Computed values

[DFT (r2SCAN)] ordered Cd0.875Hg0.125S0.75Te0.25 (P3m1): computed HOMO-LUMO energy gap ΔEHL = 0.000 eV
[DFT (r2SCAN)] HfCoNi4 (F-43m), Cu substituting for Ni, 1 in 16: substitutional energy = 0.3 eV
[hybrid DFT (HSE06)] MgHgZn2Te4 (R3m): computed largest Eg near the Fermi energy = 1.336 eV, computed HOMO-LUMO energy gap ΔEHL = 1.336 eV
[HSE12] zirconium tin telluride ZrSnTe4 (Cmc21), isolated sheet, 2-layer: computed band gap Eg = 1.1 eV
[DFT (r2SCAN)] Fe-Rh-Co compound FeRhCo2 (I-4m2), Mn dopant on a Rh site, on 1 of 8 sublattice sites: substitutional energy = 0.3 eV
[DFT (r2SCAN)] WV2O6 (P42/mnm), Ir substituting for V, 1 in 8: mean density of states in a window of roughly ±0.4 eV centred on EF = 0.286 states/eV per atom, DOS spin polarization near EF = 96.03 %, net μ_spin per cell = 14 μ_B, largest single-site spin moment (m_max) = 1.604 μ_B
[rVV10] ordered W0.4Mo0.6S0.4Se1.6 (Cm): formation energy = -0.6 eV per atom
[HSE12] CaLaPTe(11-20) surface (R3m), slab thickness = 19.5 Å: computed Eg (direct) = 1.524 eV
[r2SCAN+SOC] Sr-Au-Ga compound SrAu6Ga2 (C2/m), neutral Sr vacancy defect, simulation box of 36 atoms: mean density of states in a window of roughly ±0.4 eV centred on EF = 0.334 states/eV per atom
[PET-OMAD-S (machine-learned potential)] KLi2SbSe4 (I-42m): volume per atom = 27 Å³/atom
[DFT (r2SCAN)] Mg3Y3AgZn2 (P31m), neutral Y vacancy, 27-atom cell: mean outward relaxation of the nearest neighbours around the defect = -0.011 Å, largest displacement of a host atom = 0.156 Å
[DFT (r2SCAN)] Ga7P2As2Sb3 (Cm), Se dopant on a Sb site (site 1 of 3), on 1 of 9 sublattice sites: a-axis lattice constant = 7.115 Å, lattice parameter b = 4.113 Å, c lattice constant = 23.56 Å, average nearest-neighbor distance at the 4-coordinate dopant site = 2.568 Å, relative change in mean atomic volume = -0.343 %
[DFT (r2SCAN)] Ti2Pd3In (P-3m1), Sc substituting for Ti (next to 3 In, 8 Pd and 3 Ti), 1 in 12: a-axis lattice constant = 4.505 Å, c lattice constant = 11.20 Å, average nearest-neighbor distance at the 14-coordinate dopant site = 2.997 Å, relative change in mean atomic volume = 0.671 %
[DFT (r2SCAN)] Nb5WC2N4 (P3m1), neutral Nb vacancy defect (site 4 of 5), 48-site supercell, all Δμ = 0 relative to the elemental phases: formation enthalpy = 4.0 eV
[SOGGA] Ti-Sn compound Ti5Sn (Cmmm): mean density of states in a window of roughly ±0.2 eV centred on EF = 1.217 states/eV per atom
[hybrid DFT (HSE06)] B20 NiSi (P213), (001) surface, 8.9 Å film (remark: doubtful: it includes the strain energy of another functional's geometry): surface formation energy = 0.9 J/m^2
[DFT-PBEsol] barium aluminum germanide BaAl2Ge2 (I4/mmm), (101) face, slab thickness = 4.0 Å: workfunction = 4.2 eV
[PET-OMAD-S (machine-learned potential)] CdIn4As4Se (R3m) (remark: without LO-TO splitting): highest Γ-point phonon frequency = 218 cm-1
[DFT (r2SCAN)] CsFeS2O8 (P-3), neutral S vacancy defect, simulation box of 36 atoms (remark: not the ground state): largest single-site spin moment (m_max) = 4.092 μ_B
[PET-OMat-S (machine-learned potential)] SnSi3CGe3 (R3m): C44 = 45.86 GPa, Hill-averaged Poisson ratio = 0.226, calculated Vickers hardness (empirical relation) = 7.905 GPa, longitudinal wave velocity of the polycrystalline aggregate = 5.800 km s⁻¹, isotropic aggregate VS = 3.453 km s⁻¹, Debye temperature from elastic constants = 416.1 K
[DFT (r2SCAN)] LaSc3Zn4 (P4/mmm): mean density of states in a window of roughly ±0.4 eV centred on EF = 0.834 states/eV per atom
[DFT-PBEsol] Mg2Sn2GeO8 (C2): formation energy = -2.0 eV per atom
[DFT-PBEsol] rubidium manganese oxide RbMnO2 (P-1), neutral Rb vacancy defect (7-fold site), 24-site supercell, all Δμ = 0 relative to the elemental phases (remark: not the ground state): formation enthalpy = 1.7 eV
[HSEsol] Ca2CdAsSb(100) surface (Cmc21), slab thickness = 6.6 Å: computed band gap Eg = 0.7 eV
[DFT (r2SCAN)] niobium molybdenum nitride Nb2Mo3N5 (P-6m2), C dopant on a N site (site 3 of 3), on 1 of 20 sublattice sites: mean density of states in a window of roughly ±0.4 eV centred on EF = 0.419 states/eV per atom
[hybrid DFT (HSE06)] Co-Ag compound CoAg (P-3m1), (10-10) face, slab thickness = 4.7 Å: total magnetic moment per atom = 1.0 μB per atom
[DFT-PBEsol] magnesium metasilicate post-perovskite(110) surface, slab thickness = 5.2 Å: electron affinity (EA) = 3.2 eV
[MVS] Cu3Zn (Pm-3m): mean density of states in a window of roughly ±0.2 eV centred on EF = 0.272 states/eV per atom, mean Fermi speed = 11.48 10⁵ m/s
[hybrid DFT (HSE06)] strontium rhodium cobalt silicide SrRhCoSi2 (I-4m2), (100) face, slab thickness = 4.0 Å: mean density of states in a window of roughly ±0.2 eV centred on EF = 0.513 states/eV per atom
[PBEsol+SOC] gamma-InSe (R3m), Ni substituting for In (site 2 of 2), 1 in 14: computed HOMO-LUMO energy gap ΔEHL = 0.000 eV
[DFT-PBEsol] Y4CNSe2 (P2/m): mean density of states in a window of roughly ±0.4 eV centred on EF = 0.243 states/eV per atom
[r2SCAN+rVV10] Fe3As (Pm-3m), (111) surface, 6.2 Å film: mean density of states in a window of roughly ±0.2 eV centred on EF = 0.852 states/eV per atom, DOS spin polarization near EF = -51.55 %, largest single-site spin moment (m_max) = 3.021 μ_B, mL (most magnetic element) = 0.048 μ_B